rev-vdW-DF2 gives ordered W0.5Mo0.5S1.75Se0.25 [P3m1, no. 156] (pressurized to 2 GPa) a volume of 17.6 Å³ per atom.